DFT results

In3PAs2 in Imm2, No. 44 by PET-OMAD-S (machine-learned potential) => atomic volume 27.3 Å³ per atom
MgSnO2 in P2_1/m, No. 11, +0.5% strain applied along the [010] axis by revPBE+D3(BJ) => calculated direct band gap 2.234 eV
TaNb3CN3 in Pmm2, No. 25, -0.5% strain applied along the [001] axis by PBEsol => longest N–X distance (X = first-shell neighbor) 2.266 Å, mean transverse strain ε_trans 0.117 %
ordered In0.25Ga0.75Te0.5Se0.5 in P3m1, No. 156, (0001) biaxial strain, ε = -1.6% by PBE+D3(BJ) (remark: without LO-TO splitting) => top zone-centre optical mode 294 cm-1
CoPtCu in I4mm by PBE => net spin moment 0.71 μB/atom
YLaCl6 in P-6, No. 174, (0001) biaxial strain, ε = +3% by PBE => total energy per atom referenced to zero strain 3.944 meV atom⁻¹, ⟨σ∥⟩ (tension positive) 0.744 GPa
ordered Hf0.75Zr0.25O2 in P-42m, No. 111 by PBE (remark: doubtful) => hole eff. mass (directional harmonic avg.) 1.300 mₑ
ScCuOTe in Pmm2, No. 25, (001) biaxial strain, ε = +1% by PBEsol => lowest zone-center optical phonon frequency (negative if imaginary) 59.89 cm-1
YSc2AlN4 in P2/m, No. 10 by r2SCAN (remark: doubtful: it includes the strain energy of another functional's geometry) => formation energy -1.78 eV atom⁻¹
Na5SrCaP3 in I-4m2 by PET-OMat-S+D3(BJ) (machine-learned potential) => bulk modulus B0 29 GPa
ordered Sn0.375Ge0.375Si0.25 in P3m1, No. 156 by LDA => density of states within about 0.2 eV of the Fermi energy 0.050 states/eV per atom
NiFe in Pm-3m, No. 221 by PBE => density of states within about 0.2 eV of the Fermi energy 1.573 states/eV per atom, DOS spin polarization near EF -80.68 %, maximum site-projected spin moment 2.791 Bohr magnetons, ΔE (vs. P4mm phase) 114.1 meV atom⁻¹ [experiment: Fe0.5Ni0.5 (alloy, Fm-3m): ordered moment 2.54 μB (single crystal, for Fe, 300 K, disordered, neutron scattering)]
LiAgF2 in R-3m, No. 166, -1% strain applied along the [1-100] axis by PBE+D3(BJ) (remark: doubtful) => hole eff. mass (directional harmonic avg.) 1.103 mₑ
B4AlNSb4 in R3m by SevenNet-0 (machine-learned potential) => lowest zone-center optical phonon frequency (negative if imaginary) 45.80 cm-1
HfTiI8 in P2, -1% uniaxial strain along [100] by PBE+D3(BJ) => lattice parameter a 6.820 Å, cell length b 8.270 Å, lattice constant c 7.036 Å, crystal density 5.451 g/cm³, nearest-neighbor distance averaged over all atoms 2.705 Å, minimum distance from Ti to its nearest neighbors 2.579 Å
NaSmS2 in P4/mmm, No. 123, (001) biaxial strain, ε = -1.6% by PBE => atomic volume 22.7 Å³ per atom
ordered Mg2Ge0.5Sn0.5O4 in P2/m, No. 10, with the lattice vectors of Mg4HfSnO8 by PBEsol => electron band mass 0.29 mₑ
Sr3Ru2SnO9 in P4/mmm, No. 123, (110) biaxial strain, ε = -2% by MACE-MPA-0 (machine-learned potential) => total energy per atom referenced to zero strain 8.821 meV atom⁻¹, ⟨σ∥⟩ (tension positive) -5.544 GPa
ZrN in P-6m2, No. 187 by PBE => formation energy -1.42 eV atom⁻¹ [experiment: ZrN (Fm-3m): formation enthalpy -87 kcal/mol (298 K)]
La2GaInO6 in R-3 by HSEsol => calculated direct band gap 4.657 eV
TeSe5 in C2, No. 5, (001) biaxial strain, ε = +2.4% by PBE+D3(BJ) => longest Te–X distance (X = first-shell neighbor) 2.628 Å, strain perpendicular to the (001) plane -1.469 %
ZrGe3O8 in Cmmm by r2SCAN => atomic volume 10.2 Å³ per atom
rutile SnO2, -3% strain along the [001] axis, no transverse cell relaxation by HSE06@PBE => calculated direct band gap 3.165 eV [experiment: SnO2 (P42/mnm): band gap 3.5 eV (n-type electrode)]
CsLiCu2Cl6 in I-4m2, at 1.5 GPa by r2SCAN => density of states within about 0.2 eV of the Fermi energy 0.185 states/eV per atom